Computed values

formula; symmetry; case; functional; result
skutterudite Sn₃Ir₂S₃; -; -; DFT (r2SCAN); phonon thermal conductivity κ_ph in the direction where it is highest, from the Boltzmann equation with r2SCAN at 300 K 11.19 W/m-K
CuGa₃As₂Te₂; C2, No. 5; temperature: 300; r²SCAN+rVV10; "phonon thermal conductivity κ_ph in the direction where it is highest, from the Boltzmann equation with r2SCAN at 300 K 13.26 W/m-K; average LTC at 300 K excluding isotope scattering, from r2SCAN Boltzmann transport calculations 12.37 W/m-K; 4ph share of heat-carrying phonon scattering at T = 300 K in vdW-corrected r2SCAN 9.8 %; phonon mean free path at which the normalized cumulative κ_L reaches 0.5 (BTE with r2SCAN, T = 300 K) 139.3 nm; r2SCAN-BTE κ_l ∥ a at 300 K 12.95 W/m-K; component of the lattice thermal conductivity tensor along b at 300 K (DFT-r2SCAN, BTE) 11.49 W/m-K"
CdIn₂GeAs₄; I4̄2m, No. 121; -; r²SCAN+rVV10; "r2SCAN-BTE κ_l ∥ a at 300 K 10.00 W/m-K; component of the lattice thermal conductivity tensor along b at 300 K (DFT-r2SCAN, BTE) 10.00 W/m-K; c-axis κ_lat at 300 K from first-principles Boltzmann transport (r²SCAN) 9.22 W/m-K; phonon mean free path at which the normalized cumulative κ_L reaches 0.5 (BTE with r2SCAN, T = 300 K) 262.0 nm; average LTC at 300 K excluding isotope scattering, from r2SCAN Boltzmann transport calculations 9.82 W/m-K; four-phonon (4ph) share of scattering among the phonons responsible for heat transport at 300 K from the Peierls–Boltzmann equation in r2SCAN 15.6 %"
Mg2Ge3O8; C2/m; -; Slack's formula on r²SCAN's elastic constants; Slack-model lattice thermal conductivity κ_L at 300 K 4.9 W/m-K